First-principles data

Calculations on the point defect In_Sr (9-fold site) in Sr2BN2F (space group Pnma) (1 in 16) with DD-RSH-CAM yield a net magnetic moment of the simulation cell (spin only) of 1 Bohr magnetons and a maximum site-projected spin moment of 0.362 Bohr magnetons.
With MGGAC, we obtain for a (111) film of MoO2 (about 8 Å thick, with S for the outermost O) a maximum site-projected spin moment of 1.823 Bohr magnetons.
With r²SCAN+SOC, we obtain for Nb3B4 (space group Immm) an electronic density of states near the Fermi level (within about 0.2 eV) of 0.280 states/eV per atom.
With HSE12s, we obtain for the (010) surface plane of CoZr2Si2 (space group C2/m) (5.8 Å film) an electronic density of states near the Fermi level (within about 0.2 eV) of 0.615 states/eV per atom.
With r²SCAN, we obtain for the point defect Co_Pd in Zn7Pd (space group Fm-3m) (1 in 4) (remark: doubtful) an electronic density of states near the Fermi level (within about 0.4 eV) of 0.233 states/eV per atom.
With LAK, we obtain for GaB5N6 (space group P-62m) an effective mass of electrons of 1.00 m0.
Calculations on Pd9TiMg2 (space group P4/mmm) with HSE yield an electronic density of states near the Fermi level (within about 0.4 eV) of 0.594 states/eV per atom.
With WC, we obtain for the point defect As_Co^{0} in Co2Sc5As (space group Fmmm) (32-atom cell) an electronic density of states near the Fermi level (within about 0.4 eV) of 0.973 states/eV per atom.
With GGA-PBEsol, we obtain for Au substituting for Hg in AgHg2BS4 (space group Pmn21) (1 in 8) a calculated max. energy gap near E_F of 0.709 eV and a calculated gap between the highest occupied and lowest unoccupied levels of 0.000 eV.
With GGA-PBEsol, we obtain for the (110) surface plane of Al2CoRh (space group Fm-3m) (4.1 Å film) a workfunction of 4.83 eV.
Calculations on ordered Mg0.125Cd0.625Hg0.25Te (space group Pm) with LDA yield an electronic density of states near the Fermi level (within about 0.4 eV) of 0.431 states/eV per atom.
Calculations on the point defect Ag_Pb in pyrite-type PbO2 (1 in 8) with r²SCAN+rVV10 yield a substitution energy E_sub of 4.44 eV.
With r²SCAN+rVV10, we obtain for Ta2FeS6 (space group C2/m) an electronic density of states near the Fermi level (within about 0.2 eV) of 0.164 states/eV per atom, a degree of spin polarisation around E_F of -18.95 % and a maximum site-projected spin moment of 2.486 Bohr magnetons.
With LAK, we obtain for the point defect Mn_Ir in IrBaNaH6 (space group F-43m) (1 in 4) (remark: doubtful: the run may have ended in a false, metastable or unconverged electronic or spin state) a calculated gap between the highest occupied and lowest unoccupied levels of 0.000 eV.
With r²SCAN+rVV10, we obtain for the point defect S_Te^{0} (site 1 of 2) in ordered PdTeSe0.5S0.5 (space group P21) (24-atom cell, from the pure elements) an E_f of -0.41 eV.
With HSEsol+SOC, we obtain for the (110) surface of Zr2Pt2GaBi (space group I-42d) (8.9 Å film) (remark: doubtful: it includes the strain energy of another functional's geometry) a surface formation energy of 1.83 J/m^2.
With AM05, we obtain for the point defect Pb_In (site 2 of 3) in Al2GaIn3As6 (space group Cm) (1 in 9) (remark: doubtful: it includes the strain energy of another functional's geometry) a substitution energy E_sub of 1.26 eV.
With r²SCAN, we obtain for PdCu2BaO4 (space group Ama2) a cell volume per atom of 12.8 Å³/atom.
Calculations on the (010) surface of Co2Pt6Ni (space group Fmmm) (11.2 Å film) with GGA-PBEsol yield a calculated E_gap of 0.00 eV.
With GGA-PBEsol, we obtain for Pb substituting for In (6-fold site) in InSe (space group Pmmn) (1 in 12) an electronic density of states near the Fermi level (within about 0.4 eV) of 0.166 states/eV per atom.
Calculations on the point defect Si_Pt (site 2 of 2) in Pt3Fe (space group P4/mmm) (1 in 24) with GGA-PBEsol yield a substitution energy E_sub of -1.06 eV.
With r²SCAN, we obtain for the point defect Zn_Fe in FeVTa2 (space group P4/mmm) (1 in 8) (remark: doubtful) a lattice parameter a of 3.107 angstrom, a unit cell dimension c of 6.247 angstrom, a ⟨d_NN⟩ (dopant site, 8-fold coordination) of 2.710 angstrom and a relative variation of the volume per atom of 0.561 %.
With r²SCAN, we obtain for Sn substituting for Al (site 4 of 4) in CaMg3Al8 (space group P3m1) (1 in 24) an electronic density of states near the Fermi level (within about 0.4 eV) of 0.404 states/eV per atom.
With HSEsol, we obtain for the (010) surface plane of Rh3MnSc2 (space group Cmmm) (13.1 Å film) a calculated E_gap of 0.00 eV.